First-principles data

Task: estimate the PBEsol result for a 2D sheet of OsO2Cl2.
Answer: length of lattice vector a 3.694 Å and vertical distance between the top and bottom atoms 4.627 Å

Q: What does HISS+SOC give for the (110) Tl4ZrTe4 surface in C2/m (16.2 Å film)?
A: The ionization energy is 4.82 eV.